Computed values

We ran r²SCAN on Re in solid solution in TaN (tantalum nitride) (space group P6̄m2) (element-rich limits at μi = μi(pure element) or where a vacancy formation energy reaches zero, other compounds neglected) (remark: not checked against measurements) and found that its activation energy for interstitial diffusion at equilibrium under Ta-rich conditions, referenced to the most stable site is 11.78 eV and its activation energy for interstitial diffusion at equilibrium under N-rich conditions, referenced to the most stable site is 14.44 eV.

We ran optB86b-vdW on r2SCAN geometries on Nb in solid solution in MoN (molybdenum mononitride) (space group Pnma) (element-rich limits at μi = μi(pure element) or where a vacancy formation energy reaches zero, other compounds neglected) (remark: not checked against measurements; the perfect host can distort, which makes this less sure; this route is in doubt) and found that its activation energy for interstitial diffusion at equilibrium under Mo-rich conditions, referenced to the most stable site is 10.62 eV and its activation energy for interstitial diffusion at equilibrium under N-rich conditions, referenced to the most stable site is 11.69 eV.

When dissolved Zr in Ta4N5 (space group I4/m) (rich limits set by the pure elements or spontaneous vacancies, ignoring other compounds) is calculated with PBEsol on r2SCAN geometries (remark: not checked against measurements), the activation energy for interstitial diffusion at equilibrium under Ta-rich conditions, referenced to the most stable site is 5.89 eV and the activation energy for interstitial diffusion at equilibrium under N-rich conditions, referenced to the most stable site is 8.72 eV.

We ran r²SCAN on Co in solid solution in Ni₃Si (trinickel silicide) (space group Pm3̄m) (element-rich limits at μi = μi(pure element) or where a vacancy formation energy reaches zero, other compounds neglected) (remark: not checked against measurements) and found that its activation energy for interstitial diffusion at equilibrium under Ni-rich conditions, referenced to the most stable site is 3.98 eV and its activation energy for interstitial diffusion at equilibrium under Si-rich conditions, referenced to the most stable site is 4.56 eV.

We ran r²SCAN on Ge in solid solution in TiSi₂ (titanium disilicide) (space group Cmcm) (element-rich limits at μi = μi(pure element) or where a vacancy formation energy reaches zero, other compounds neglected) (remark: not checked against measurements) and found that its activation energy for interstitial diffusion at equilibrium under Ti-rich conditions, referenced to the most stable site is 6.54 eV and its activation energy for interstitial diffusion at equilibrium under Si-rich conditions, referenced to the most stable site is 5.83 eV.

When Ti in solid solution in ZrSi₂ (zirconium disilicide) (space group Cmcm) (element-rich limits at μi = μi(pure element) or where a vacancy formation energy reaches zero, other compounds neglected) is calculated with PBEsol on r2SCAN geometries (remark: not checked against measurements), the activation energy for interstitial diffusion at equilibrium under Zr-rich conditions, referenced to the most stable site is 3.89 eV and the activation energy for interstitial diffusion at equilibrium under Si-rich conditions, referenced to the most stable site is 5.28 eV.

When Pd in solid solution in W (tungsten) (space group Pm3̄n) is calculated with RPBE on r2SCAN geometries (remark: the same calculation in r2SCAN missed its lab check), the equilibrium activation enthalpy of interstitial diffusion, with its most stable site as the zero of energy is 6.97 eV.

We ran optB86b-vdW on r2SCAN geometries on Cr in solid solution in CoSi₂ (cobalt disilicide) (space group Fm3̄m) (element-rich limits at μi = μi(pure element) or where a vacancy formation energy reaches zero, other compounds neglected) (remark: not checked against measurements) and found that its activation energy for interstitial diffusion at equilibrium under Co-rich conditions, referenced to the most stable site is 3.11 eV and its activation energy for interstitial diffusion at equilibrium under Si-rich conditions, referenced to the most stable site is 3.11 eV.

When Ta in solid solution in TiC (titanium carbide) (space group Fm3̄m) (element-rich limits at μi = μi(pure element) or where a vacancy formation energy reaches zero, other compounds neglected) is calculated with PBEsol on r2SCAN geometries (remark: not checked against measurements; this route is in doubt), the activation energy for interstitial diffusion at equilibrium under Ti-rich conditions, referenced to the most stable site is 12.45 eV and the activation energy for interstitial diffusion at equilibrium under C-rich conditions, referenced to the most stable site is 13.11 eV.

When Mg in solid solution in RhSi (rhodium silicide) (space group Pnma) (element-rich limits at μi = μi(pure element) or where a vacancy formation energy reaches zero, other compounds neglected) is calculated with PBEsol on r2SCAN geometries (remark: not checked against measurements), the activation energy for interstitial diffusion at equilibrium under Rh-rich conditions, referenced to the most stable site is 3.84 eV and the activation energy for interstitial diffusion at equilibrium under Si-rich conditions, referenced to the most stable site is 3.35 eV.

When Zn in solid solution in V₂N (divanadium nitride) (space group P3̄1m) (element-rich limits at μi = μi(pure element) or where a vacancy formation energy reaches zero, other compounds neglected) is calculated with optB86b-vdW on r2SCAN geometries (remark: not checked against measurements), the activation energy for interstitial diffusion at equilibrium under V-rich conditions, referenced to the most stable site is 3.63 eV and the activation energy for interstitial diffusion at equilibrium under N-rich conditions, referenced to the most stable site is 5.27 eV.

When Rh in solid solution in Nb (niobium) (space group Im3̄m) is calculated with RPBE on r2SCAN geometries (remark: the same calculation in r2SCAN missed its lab check), the equilibrium activation enthalpy of interstitial diffusion, with its most stable site as the zero of energy is 3.37 eV.

We ran PBEsol on r2SCAN geometries on Ti in solid solution in ZrC (zirconium carbide) (space group Fm3̄m) (element-rich limits at μi = μi(pure element) or where a vacancy formation energy reaches zero, other compounds neglected) (remark: not checked against measurements) and found that its activation energy for interstitial diffusion at equilibrium under Zr-rich conditions, referenced to the most stable site is 8.15 eV and its activation energy for interstitial diffusion at equilibrium under C-rich conditions, referenced to the most stable site is 9.12 eV.

We ran optB86b-vdW on r2SCAN geometries on Na in solid solution in MoC (molybdenum monocarbide) (space group P6̄m2) (element-rich limits at μi = μi(pure element) or where a vacancy formation energy reaches zero, other compounds neglected) (remark: not checked against measurements) and found that its activation energy for interstitial diffusion at equilibrium under Mo-rich conditions, referenced to the most stable site is 5.32 eV and its activation energy for interstitial diffusion at equilibrium under C-rich conditions, referenced to the most stable site is 5.77 eV.

We ran r²SCAN on Rh in solid solution in Ti₂N (dititanium nitride) (space group P4₂/mnm) (element-rich limits at μi = μi(pure element) or where a vacancy formation energy reaches zero, other compounds neglected) (remark: not checked against measurements) and found that its activation energy for interstitial diffusion at equilibrium under Ti-rich conditions, referenced to the most stable site is 1.84 eV and its activation energy for interstitial diffusion at equilibrium under N-rich conditions, referenced to the most stable site is 4.04 eV.

We ran PBEsol on r2SCAN geometries on Ir in solid solution in Ti (titanium) (space group P6₃/mmc) (remark: the same calculation in r2SCAN missed its lab check) and found that its equilibrium activation enthalpy of interstitial diffusion, with its most stable site as the zero of energy is 1.82 eV.

When Si in solid solution in Mo₂C (dimolybdenum carbide) (space group Pbcn) (element-rich limits at μi = μi(pure element) or where a vacancy formation energy reaches zero, other compounds neglected) is calculated with PBEsol on r2SCAN geometries (remark: not checked against measurements), the activation energy for interstitial diffusion at equilibrium under Mo-rich conditions, referenced to the most stable site is 3.22 eV and the activation energy for interstitial diffusion at equilibrium under C-rich conditions, referenced to the most stable site is 3.52 eV.

We ran PBEsol on r2SCAN geometries on Ge in solid solution in IrO₂ (iridium oxide) (space group P4₂/mnm) (element-rich limits at μi = μi(pure element) or where a vacancy formation energy reaches zero, other compounds neglected) (remark: not checked against measurements) and found that its activation energy for interstitial diffusion at equilibrium under Ir-rich conditions, referenced to the most stable site is 6.81 eV and its activation energy for interstitial diffusion at equilibrium under O-rich conditions, referenced to the most stable site is 9.46 eV.

When Cr in solid solution in Nb₄N₃ (space group I4/mmm) (element-rich limits at μi = μi(pure element) or where a vacancy formation energy reaches zero, other compounds neglected) is calculated with optB86b-vdW on r2SCAN geometries (remark: not checked against measurements), the activation energy for interstitial diffusion at equilibrium under Nb-rich conditions, referenced to the most stable site is 5.89 eV and the activation energy for interstitial diffusion at equilibrium under N-rich conditions, referenced to the most stable site is 7.90 eV.

When Be in solid solution in WN (tungsten mononitride) (space group Pm3̄m) (element-rich limits at μi = μi(pure element) or where a vacancy formation energy reaches zero, other compounds neglected) is calculated with RPBE on r2SCAN geometries (remark: not checked against measurements), the activation energy for interstitial diffusion at equilibrium under W-rich conditions, referenced to the most stable site is 5.65 eV and the activation energy for interstitial diffusion at equilibrium under N-rich conditions, referenced to the most stable site is 5.65 eV.

When Cr in solid solution in TiN (titanium nitride) (space group Fm3̄m) (element-rich limits at μi = μi(pure element) or where a vacancy formation energy reaches zero, other compounds neglected) is calculated with RPBE on r2SCAN geometries (remark: not checked against measurements), the activation energy for interstitial diffusion at equilibrium under Ti-rich conditions, referenced to the most stable site is 6.21 eV and the activation energy for interstitial diffusion at equilibrium under N-rich conditions, referenced to the most stable site is 7.98 eV.

We ran PBEsol on r2SCAN geometries on W in solid solution in Ni₂Si (dinickel silicide) (space group Pnma) (element-rich limits at μi = μi(pure element) or where a vacancy formation energy reaches zero, other compounds neglected) (remark: not checked against measurements; this route is in doubt) and found that its activation energy for interstitial diffusion at equilibrium under Ni-rich conditions, referenced to the most stable site is 5.25 eV and its activation energy for interstitial diffusion at equilibrium under Si-rich conditions, referenced to the most stable site is 5.69 eV.

We ran optB86b-vdW on r2SCAN geometries on dissolved Fe in WSi2 (space group I4/mmm) (rich limits set by the pure elements or spontaneous vacancies, ignoring other compounds) (remark: not checked against measurements; may not be converged with the cell's size; this route is in doubt) and found that its activation energy for interstitial diffusion at equilibrium under W-rich conditions, referenced to the most stable site is 4.97 eV and its activation energy for interstitial diffusion at equilibrium under Si-rich conditions, referenced to the most stable site is 5.90 eV.

When Ge in solid solution in ZrN (zirconium nitride) (space group Fm3̄m) (element-rich limits at μi = μi(pure element) or where a vacancy formation energy reaches zero, other compounds neglected) is calculated with PBEsol on r2SCAN geometries (remark: not checked against measurements), the activation energy for interstitial diffusion at equilibrium under Zr-rich conditions, referenced to the most stable site is 8.66 eV and the activation energy for interstitial diffusion at equilibrium under N-rich conditions, referenced to the most stable site is 9.40 eV.